Compound, Space group, Method, Static εr
vanadium dioxide fluoride, P21/c, r2SCAN+rVV10, 11.9
Rb2Ag2SiTe4, Ibam, r2SCAN+rVV10, 10.0